Simulation summary

rhombohedral strontium zincate [#166] ((0001) plane strained biaxially by +2.4%) was studied in r2SCAN meta-GGA, where its strain energy per atom equals 5.288 meV/atom and its direction-averaged in-plane stress σip (positive for tension) equals 2.051 GPa.

Ba2LaTaO6 [R-3] (+2.4% uniaxial strain along [1-100]) was studied in r²SCAN-L (remark: doubtful: a reported test of magnetic order or of stability may not show what is said of it), where its strain energy per atom equals 2.118 meV/atom.

KCN [Pmmn] (+2.25% shear strain between [001] and [100]) was studied in r²SCAN+D3(BJ), where its strain energy per atom equals 0.124 meV/atom and its stress in shear equals 0.059 GPa.

Within DFT (PBEsol), 2-manganese tetraphosphide ((010) plane strained biaxially by +1%) is found to have a strain energy per atom of 3.575 meV/atom and a direction-averaged in-plane stress σip (positive for tension) of 3.954 GPa.

B1 lead monosulfide (ε_[110] = +1.5%, uniaxial) was studied in DFT-LDA, where its strain energy per atom equals 1.132 meV/atom and its uniaxial stress σ (positive in tension) equals 0.988 GPa.

Within DFT-LDA, monoclinic PtSBr2 [#11] ((100) in-plane biaxial strain of +2%, no out-of-plane cell relaxation) is found to have a strain energy per atom of 4.824 meV/atom and a direction-averaged in-plane stress σip (positive for tension) of 1.634 GPa.

orthorhombic InAl3P3Sb [#25] ((001) plane strained biaxially by -3%) was studied in r²SCAN-L, where its strain energy per atom equals 15.44 meV/atom and its direction-averaged in-plane stress σip (positive for tension) equals -3.600 GPa.

Within MACE-MPA-0+D3(BJ) (machine-learned potential), Mg2CdZnO4 [I-42m] (+1.6% biaxial strain in the (001) plane) is found to have a strain energy per atom of 1.412 meV/atom and a direction-averaged in-plane stress σip (positive for tension) of 1.069 GPa.

rhombohedral ordered Hg0.75Zn0.25Se [#160] ((11-20) in-plane biaxial strain of +2%, no out-of-plane cell relaxation) was studied in Stillinger-Weber (force field), where its strain energy per atom equals 7.881 meV/atom and its direction-averaged in-plane stress σip (positive for tension) equals 2.306 GPa.

Within DFT (PBEsol), Cs2RbMg3H9 [R-3m] (-3% uniaxial strain along [11-20]) is found to have a strain energy per atom of 2.195 meV/atom and a uniaxial stress σ (positive in tension) of -1.530 GPa.

monoclinic Ba2Sn3O8 [#12] ((001) plane strained biaxially by +1.5%) was studied in rigid-ion Morse (force field), where its strain energy per atom equals 2.981 meV/atom and its direction-averaged in-plane stress σip (positive for tension) equals 1.906 GPa.

tetragonal Ag2ZnSnTe4 [#82] ((001) in-plane biaxial strain of +2.25%, no out-of-plane cell relaxation) was studied in r²SCAN+SOC, where its strain energy per atom equals 8.854 meV/atom and its direction-averaged in-plane stress σip (positive for tension) equals 1.853 GPa.

Within SevenNet-0 (machine-learned potential), tetragonal Ba2V2Se2OF2 [#139] (ε_[100] = -1.5%, uniaxial) (remark: not the ground state) is found to have a strain energy per atom of 0.974 meV/atom and a uniaxial stress σ (positive in tension) of -1.016 GPa.

Within r²SCAN+D3(BJ)+SOC, 1T-HfSe2 [P-3m1] (-1.2% biaxial strain in the (0001) plane) is found to have a strain energy per atom of 3.427 meV/atom and a direction-averaged in-plane stress σip (positive for tension) of -1.853 GPa.

ε-indium(II) selenide [#187] (ε_[0001] = +0.8%, uniaxial) was studied in rVV10, where its strain energy per atom equals 0.196 meV/atom and its uniaxial stress σ (positive in tension) equals 0.252 GPa.

Within PET-OMAD-S (machine-learned potential), cubic aluminium nitride [#225] (ε_[111] = -1.6%, uniaxial) is found to have a strain energy per atom of 4.324 meV/atom and a uniaxial stress σ (positive in tension) of -10.39 GPa.

Within EAM (force field), Pt2Cu5Ni [I4/mmm] (+1% biaxial strain in the (100) plane) is found to have a strain energy per atom of 2.002 meV/atom and a direction-averaged in-plane stress σip (positive for tension) of 2.675 GPa.

InS [Pnnm] (-4.5% biaxial strain in the (010) plane, other dimensions held) was studied in DFT-LDA (remark: doubtful: it relaxed to a cell whose proportions differ from the given one's by over 8%), where its strain energy per atom equals 27.81 meV/atom and its direction-averaged in-plane stress σip (positive for tension) equals -4.943 GPa.

Within DFT (PBEsol), tetragonal lead(II) titanate (ε_[110] = +1.5%, uniaxial) is found to have a strain energy per atom of 1.410 meV/atom and a uniaxial stress σ (positive in tension) of 2.413 GPa.

Within DFT (PBEsol), tetragonal LiBiOSe [#129] ((001) plane strained biaxially by -1.5%) is found to have a strain energy per atom of 3.832 meV/atom and a direction-averaged in-plane stress σip (positive for tension) of -2.393 GPa.

orthorhombic Ag2In [#63] ((001) plane strained biaxially by +1.5%) was studied in r2SCAN meta-GGA (remark: doubtful), where its strain energy per atom equals 3.023 meV/atom.

rhombohedral barium hexafluorostannate [#166] (uniaxially strained by +2% along [11-20], zero transverse strain) was studied in PBEsol+D3, where its strain energy per atom equals 1.592 meV/atom and its uniaxial stress σ (positive in tension) equals 1.556 GPa.

Within OFR2, hcp gold [#194] (ε_[11-20] = -1%, uniaxial) (remark: doubtful: the k-mesh, or the interpolation on it, may be too coarse) is found to have a strain energy per atom of 0.856 meV/atom and a uniaxial stress σ (positive in tension) of -1.630 GPa.

Within DFT (PBEsol), tetragonal InAl2N3 [#119] (ε_[110] = +1.5%, uniaxial) is found to have a strain energy per atom of 1.237 meV/atom and a uniaxial stress σ (positive in tension) of 2.326 GPa.